Calculated properties

Task: estimate the r2SCAN meta-GGA result for Na₃B₂₀ (Cmmm).
Answer: plasma energy ħω_p 2.93 eV, root mean square (RMS) electron velocity on the Fermi surface 6.10 ×10⁵ m/s, bulk resistivity × electron mean free path 38.3 ×10⁻¹⁶ Ω m², minimum plasma frequency 2.13 eV, largest intraband plasma frequency 4.04 eV and best-axis ρλ 24.8 ×10⁻¹⁶ Ω m²

Task: estimate the r2SCAN meta-GGA result for Y2Bi2O7 (Fd-3m).
Answer: plasma energy ħω_p 1.30 eV, root mean square (RMS) electron velocity on the Fermi surface 1.24 ×10⁵ m/s, bulk resistivity × electron mean free path 38.8 ×10⁻¹⁶ Ω m² and spin polarization of the current 28 %

Q: What does r2SCAN meta-GGA give for CaHfPt (P4/nmm)?
A: The plasma energy ħω_p is 3.55 eV, the root mean square (RMS) electron velocity on the Fermi surface is 4.03 ×10⁵ m/s, the bulk resistivity × electron mean free path is 17.3 ×10⁻¹⁶ Ω m², the minimum plasma frequency is 2.09 eV, the largest intraband plasma frequency is 4.09 eV and the best-axis ρλ is 13.1 ×10⁻¹⁶ Ω m².

Task: estimate the r2SCAN meta-GGA result for Sr3Ca2Pt2 (C2/c).
Answer: plasma energy ħω_p 2.23 eV, root mean square (RMS) electron velocity on the Fermi surface 3.49 ×10⁵ m/s, bulk resistivity × electron mean free path 36.5 ×10⁻¹⁶ Ω m², minimum plasma frequency 1.90 eV, largest intraband plasma frequency 2.48 eV and best-axis ρλ 29.7 ×10⁻¹⁶ Ω m²

Q: What does r2SCAN meta-GGA give for Cu₇Ag (Pmmm)?
A: The plasma energy ħω_p is 8.47 eV, the root mean square (RMS) electron velocity on the Fermi surface is 10.9 ×10⁵ m/s, the bulk resistivity × electron mean free path is 7.65 ×10⁻¹⁶ Ω m², the minimum plasma frequency is 8.40 eV, the largest intraband plasma frequency is 8.53 eV and the best-axis ρλ is 7.37 ×10⁻¹⁶ Ω m².

Task: estimate the r2SCAN meta-GGA result for La₅In₃Br (P6₃/mcm).
Answer: plasma energy ħω_p 1.59 eV, root mean square (RMS) electron velocity on the Fermi surface 2.21 ×10⁵ m/s, bulk resistivity × electron mean free path 47.2 ×10⁻¹⁶ Ω m², minimum plasma frequency 1.31 eV, largest intraband plasma frequency 2.05 eV and best-axis ρλ 29.8 ×10⁻¹⁶ Ω m²

Q: What does r2SCAN meta-GGA give for FeNi5 (Cmmm)?
A: The plasma energy ħω_p is 6.47 eV, the root mean square (RMS) electron velocity on the Fermi surface is 5.40 ×10⁵ m/s, the bulk resistivity × electron mean free path is 8.27 ×10⁻¹⁶ Ω m², the minimum plasma frequency is 6.40 eV, the largest intraband plasma frequency is 6.61 eV and the best-axis ρλ is 7.24 ×10⁻¹⁶ Ω m².

Q: What does r2SCAN meta-GGA give for Nd₂Fe₁₅Al₂ (R3̄m)?
A: The plasma energy ħω_p is 2.96 eV, the root mean square (RMS) electron velocity on the Fermi surface is 2.42 ×10⁵ m/s, the bulk resistivity × electron mean free path is 18.6 ×10⁻¹⁶ Ω m², the minimum plasma frequency is 2.77 eV, the largest intraband plasma frequency is 3.31 eV and the best-axis ρλ is 17.9 ×10⁻¹⁶ Ω m².